Simulation summary

Calculations on Sc₄S (space group R-3m) with r2SCAN meta-GGA yield a bulk modulus of 65 GPa.

Calculations on chalcopyrite MgSnAs₂ (space group I-42d) with Kwant, on bands from HSE06 with spin-orbit coupling yield a peak forward tunnelling current of 4.8 log₁₀ of A/cm², a tunnelling resistance at zero bias of -6.1 log₁₀ of Ω cm² and a tunnelling current at a reverse bias of 0.3 V of 6 log₁₀ of A/cm².

Calculations on Y₃MgRh₄ (space group R-3m) with r2SCAN meta-GGA yield a phonon-limited resistivity at 300 K along the best direction in r2SCAN, with any correction for spin-orbit coupling of 5.53 μΩ cm.

Calculations on W3Al2Si4 (space group C2) with r2SCAN meta-GGA yield a density of 9.54 g/cm³, an energy above competing phases of -1 meV/atom, a cohesive energy of 5.80 eV/atom and a states at Fermi level of 0.37 per eV per atom.

With r2SCAN meta-GGA, we obtain for PtGaGe (space group Pnma) a net magnetic moment of 0.00 μB/atom.

Calculations on Ba3LaAu4 (space group P4/mmm) with r2SCAN meta-GGA yield a density of 9.13 g/cm³, an energy above competing phases of 33 meV/atom, a cohesive energy of 3.75 eV/atom and a states at Fermi level of 0.81 per eV per atom.

With r2SCAN meta-GGA, we obtain for Ta₃SiC (space group Cmcm) a net magnetic moment of 0.00 μB/atom.

With r2SCAN+rVV10, we obtain for Pb₃O₂Se (space group Cmcm) a calculated band gap of 1.21 eV.